At the r²SCAN level, indium scandium nitride (InScN₂) (#156) shows a low-frequency dielectric constant of 12.9.
At the GGA-PBE level, cadmium magnesium zinc selenide (CdMgZn₂Se₄) (#111) (remark: doubtful) shows a low-frequency dielectric constant of 10.0.
According to GGA-PBEsol, Ca₃PCl₃ perovskite has a low-frequency dielectric constant of 10.4.
At the GGA-PBE level, wurtzite AlAs (#186) ((0001) biaxial strain, ε = +1%) shows a low-frequency dielectric constant of 11.7. In experiments on unstrained AlAs (zincblende, F-43m), the static permittivity is 10.1 (300 K).